First-principles data

ωB97M-V//ωB97X-D3(BJ) predicts that gaseous SiH3N (remark: not checked against measurements) has an EA_adiab of 1.61 eV.

ωB97M-V//ωB97X-D3(BJ) gives gaseous ZnEt(OMe2) (name: (dimethyl ether)(ethyl)zinc) (remark: not checked against measurements) an AEA to a weakly bound anionic complex of fragments of 0.79 eV.